{"compound": "In2Ga2Sn", "space_group": "C2/m, monoclinic", "method": "DFT-r2SCAN", "states at the Fermi level [per eV per atom]": 0.37}
{"compound": "Ti6CSb2", "space_group": "I4/mmm, tetragonal", "method": "DFT-r2SCAN", "states at the Fermi level [per eV per atom]": 0.64}